- ordered In$_{0.5}$Ga$_{0.5}$AlO$_{3}$ (R3, no. 146), N replacing O (N$_{\mathrm{O}}$) (site 1 of 2), 16.7% N: PBE+D3(BJ) calculated largest energy gap near the Fermi level 1.926 eV, calculated occupied-unoccupied gap 0.369 eV
- NaNbO3 (R3c), F substituting for O, 1 in 18: r2SCANh calculated largest energy gap near the Fermi level 2.683 eV, calculated occupied-unoccupied gap 0.000 eV, largest atomic spin magnetic moment 0.152 μB [measured: undoped NaNbO3 (Pbcm): band gap 3.48 eV]